Simulation summary

r2SCAN meta-GGA predicts that Y on the La site adjacent to F on the O site in A-La2O3 (charge +1, on the O site with 6 La at 2.73 Å) (remark: such values missed their lab check, which had only other elements) has an initial-state EB(defective) − EB(pristine) for La 3d, averaged over 2 atoms 3.1 Å from the defect center of 0.14 eV, an initial-state EB(defective) − EB(pristine) for La 3d, averaged over 2 atoms 3.2 Å from the defect center of 0.17 eV, an initial-state EB(defective) − EB(pristine) for La 3d, averaged over 2 atoms 4.1 Å from the defect center of 0.17 eV, an initial-state La 3d core-level shift ΔEB with respect to the perfect crystal for the atom at 4.3 Å from the defect centre of 0.13 eV and an initial-state La 3d core-level shift ΔEB with respect to the perfect crystal for the atom at 5.1 Å from the defect centre of 0.15 eV.